DFT results

compound, space group, case, functional, "net atomic charge of Sb from Bader analysis, defect charge state 0 [e]"
ordered Ga0.75Al0.25P, #215, "Sb dopant on a P site, atomically ordered alloy", r²SCAN, -0.81